First-principles data

With LDA, we obtain for Ag5In (space group R32) (remark: without LO-TO splitting) a highest zone-center phonon frequency of 179 cm-1.